Computed values

* Cu2KSe2 (space group I4/mmm, tetragonal), (102) surface: r²SCAN+rVV10 vacuum work function 4.18 eV
* ordered LiIn0.5Al0.5 (space group Pmma, orthorhombic), (100) surface: r2SCAN vacuum work function 4.05 eV
* RhTe2 (space group Pa-3, cubic), (110) surface: r²SCAN+rVV10 vacuum work function 4.86 eV
* D03 WTa3 (space group Fm-3m, cubic), (110) surface: r2SCAN vacuum work function 4.83 eV